Computed values

| Compound | Space group | Case | Method | Remark | Result |
|---|---|---|---|---|---|
| Ca-Y-Mg compound CaYMg | P4/nmm | - | r²SCAN | - | N_3d(E_F) of Ca in states/(eV·Ca atom) 0.73; N_4d(E_F) of Y in states/(eV·Y atom) 1.18 |
| calcium magnesium nickel antimonide (Ca2MgNi4Sb3) | P-4m2 | - | r²SCAN | - | free-carrier plasma frequency 3.96 eV; rms Fermi velocity ⟨v_F²⟩^(1/2) 4.70 ×10⁵ m/s; electrical resistivity times electron MFP 15.5 ×10⁻¹⁶ Ω m²; minimum unscreened plasma frequency 3.64 eV; max. plasma freq. 4.10 eV; resistivity–mean free path product along the best axis 14.0 ×10⁻¹⁶ Ω m² |
| Rb-K-Al-Sn compound RbKAl2Sn2 | P4mm | - | r²SCAN | - | theoretical band gap including spin-orbit coupling 0.00 eV |
| Zr-Pd-Pt-Zn compound ZrPdPtZn | I-4m2 | - | r²SCAN | - | elastic constant C11 194 GPa; elastic constant C12 156 GPa; elastic constant C13 156 GPa; elastic constant C33 253 GPa; elastic constant C44 70.2 GPa; elastic constant C66 86.3 GPa |
| KBeInF6 | P21/m | - | r²SCAN | - | m_e* 0.75 m_e |
| Pb4AlSb3O13 | R3m | 121Sb Mössbauer spectroscopy | r²SCAN | - | chemical isomer shift of antimony with respect to InSb 8.25 mm/s; Sb quadrupole coupling constant 5.94 mm/s; electric field gradient V_zz at Sb -13.6 ×10²¹ V/m²; Sb quadrupolar asymmetry parameter η_Q 0.04 |
| Mg-Ir compound MgIr3 | Imm2 | - | r²SCAN | metallic, and in good metals electrons carry most of the heat | Pugh's ratio B/G 1.98; longitudinal sound velocity 5.11 km/s; shear-wave speed c_s 2.81 km/s; Debye-averaged speed of sound 3.13 km/s; Debye temp. 383 K; minimum phonon thermal conductivity 1.0 W/(m·K) |
| thallium rhodium bromide (TlRhBr6) | C2/m | - | HSE | - | theoretical band gap 2.05 eV |